{"formula": "InGa2Al3As6", "sg": "Pmm2", "case": "neutral In-on-As antisite (next to 4 Al), 24-atom cell, from the pure elements", "xc": "SOGGA", "remark": "doubtful", "defect formation energy [eV]": 3.2}
{"formula": "thortveitite-type scandium pyrogermanate", "sg": "No. 12", "case": "(110) facet, 5.1 Å thick", "xc": "DFT (LDA)", "electron affinity [eV]": 3.7}
{"formula": "hexagonal Hf₆PtTe₂", "sg": "No. 189", "case": "(101̄0) facet, 19.8 Å thick", "xc": "rMS-RPBEl", "density of states within about 0.2 eV of the Fermi level [states/eV per atom]": 0.752}
{"formula": "rhombohedral Mg₂Pb₃S₃Se₂", "sg": "No. 166", "case": "(112̄0) facet, 4.0 Å thick", "xc": "EV93", "electron affinity [eV]": 2.3}
{"formula": "monoclinic GaInLa₂O₆", "sg": "No. 14", "xc": "DFT (r2SCAN)", "energy of formation [eV/atom]": -2.9}
{"formula": "Ga2Al3As5", "sg": "Cm", "case": "(010) surface, 8.0 Å film", "xc": "hybrid DFT (HSE06)", "computed band gap [eV]": 1.7}
{"formula": "tetragonal CaGeIr₂Si", "sg": "No. 129", "case": "(100) facet, 8.3 Å thick", "xc": "DFT-PBEsol", "density of states within about 0.2 eV of the Fermi level [states/eV per atom]": 0.427}
{"formula": "hexagonal IrPTi", "sg": "No. 189", "case": "(101̄0) facet, 16.1 Å thick", "xc": "vdW-DF2", "remark": "doubtful: it includes the strain energy of another functional's geometry", "surface energy [J/m2]": 1.6}
{"formula": "monoclinic Se₈Ta₃W", "sg": "No. 8", "case": "neutral Va_Se center (site 4 of 8), 36-atom supercell, referenced to the pure elements", "xc": "rVV10", "defect formation energy [eV]": 2.2}
{"formula": "monoclinic La₆S₂SeTe₃", "sg": "No. 12", "xc": "DFT-PBEsol", "volume [Å³/atom]": 29}
{"formula": "In7GaAsSb7", "sg": "Cm", "case": "neutral Sb vacancy (site 5 of 7), 48-atom cell, from the pure elements", "xc": "optPBE-vdW", "remark": "doubtful: it includes the strain energy of another functional's geometry", "defect formation energy [eV]": 1.0}
{"formula": "triclinic Se₃SiTl₂", "sg": "No. 2", "case": "neutral Va_Se center (site 2 of 3), 36-atom supercell, referenced to the pure elements", "xc": "DFT (r2SCAN)", "defect formation energy [eV]": 2.2}
{"formula": "monoclinic BiIn₂Se", "sg": "No. 12", "xc": "HSE12s+SOC", "density of states within about 0.4 eV of the Fermi level [states/eV per atom]": 0.330}
{"formula": "hexagonal CoP₂W", "sg": "No. 194", "xc": "SCAN", "density of states within about 0.4 eV of the Fermi level [states/eV per atom]": 0.389}
{"formula": "orthorhombic CuScSrTe₃", "sg": "No. 63", "xc": "DFT (r2SCAN)", "mean electron mass [m_e]": 0.62}
{"formula": "orthorhombic GeSi₃", "sg": "No. 59", "case": "(001) facet, H-terminated 10.9 Å slab", "xc": "DFT-PBEsol", "ionization energy [eV]": 4.9}
{"formula": "rhombohedral Au₃InMg₄", "sg": "No. 166", "case": "(101̄0) facet, 6.8 Å thick", "xc": "DFT (r2SCAN)", "remark": "doubtful: the cells may differ in a second way, such as a distortion that only some of them made, so their differences needn't come from the stated change", "surface energy [J/m2]": 0.8}
{"formula": "orthorhombic tritin tetroxide", "sg": "No. 55", "case": "(100) facet, 10.9 Å thick", "xc": "hybrid DFT (HSE06)", "computed band gap [eV]": 1.6, "experiment": "bulk Sn3O4 (phase not stated): optical gap = 2.73 eV (microwave-hydrothermal flower-like microspheres)"}
{"formula": "tetragonal Mg₄ScZn₅", "sg": "No. 123", "case": "(101) facet, 12.8 Å thick", "xc": "HISS", "computed band gap [eV]": 0.0}
{"formula": "monoclinic C₅Hf₂Ti₆", "sg": "No. 8", "case": "neutral Ti_Hf center (4-fold site), 26 atoms per supercell", "xc": "r²SCAN+SOC", "density of states within about 0.4 eV of the Fermi level [states/eV per atom]": 0.469}
{"formula": "B2 InRh", "case": "Na_Rh center, 1 out of 16", "xc": "MACE-MPA-0 (machine-learned potential)", "substitution energy [eV]": 1.4}
{"formula": "trigonal Al₂SeTe", "sg": "No. 156", "xc": "r²SCAN+D3(BJ)", "lattice constant a [Å]": 3.915, "lattice constant c [Å]": 16.84}
{"formula": "cubic LiPbRhZr", "sg": "No. 216", "case": "(110) facet, 6.9 Å thick", "xc": "HISS+SOC", "computed smallest direct gap [eV]": 0.184}
{"formula": "hexagonal C₂GeHf₄P", "sg": "No. 187", "case": "Si_C center, 1 out of 8", "xc": "hybrid DFT (HSE06)", "substitution energy [eV]": 2.6}